With r²SCAN, we obtain for Al5P3Sb2 (space group Imm2, No. 44) a hole eff. mass (directional harmonic avg.) of 0.331 mₑ.
With r²SCAN, we obtain for Zr2MgTi5Ru4 (space group I4mm, No. 107) (dopants close together) an electronic density of states near the Fermi level (within about 0.4 eV) of 0.672 states/eV per atom and an energy of the pair relative to the two isolated defects of 0.280 eV.
With HSE, we obtain for Y6SbTe3S2 (space group C2/m, No. 12) a computed energy gap of 0.00 eV.
With GGA-PBEsol, we obtain for TiRu3RhAl3 (space group P4mm) a K0 of 220 GPa.
With r²SCAN, we obtain for a slab cut parallel to the (010) plane of InSn5 (~14 Å thick ({110} of the parent tetragonal lattice), outermost Sn replaced by Pb) an electronic density of states near the Fermi level (within about 0.2 eV) of 0.457 states/eV per atom.
Calculations on Cd4S3Te (space group Cm, No. 8) with GW (G0W0@HSE06) yield a strong-absorption onset (α = 10 μm⁻¹) of 3.388 eV, a reflectance at 589 nm of 18.82 %, an index of refraction n for 589 nm light of 2.530, a 589 nm extinction coefficient of 0.080, an index of refraction n for 193 nm light of 2.554 and a 193 nm extinction coefficient of 1.837.
Calculations on Co2Hf3Si4 (space group C2/m) with GGA-PBEsol yield an E_f of -0.83 eV atom⁻¹.
Calculations on a Li-on-Pd substitution (Li(Pd)) (site 3 of 4) in TiPd9Al2 (space group P4/mmm, No. 123) (1 in every 36 substituted) with HSE yield a substitution energy E_sub of -0.56 eV.
With BEEF-vdW, we obtain for a neutral Sr vacancy (site 2 of 2) in Sr2NiCu (space group R3m) (28-atom cell, from the pure elements) (remark: doubtful: it includes the strain energy of another functional's geometry) a defect formation energy of 1.87 eV.
Calculations on W3Mo3Al2 (space group R32, No. 155) with HISS yield an electronic density of states near the Fermi level (within about 0.2 eV) of 0.345 states/eV per atom.
With r²SCAN, we obtain for YSc2N3 (space group P2_1/m, No. 11) an a-axis lattice constant of 5.694 Å, a lattice constant b of 3.278 Å and a lattice parameter c of 8.027 Å.
With GGA-PBEsol, we obtain for a Hf-on-Ca substitution (Hf(Ca)) in CaCu3 (space group R-3m, No. 166) (1 in every 8 substituted) a substitution energy E_sub of 1.04 eV.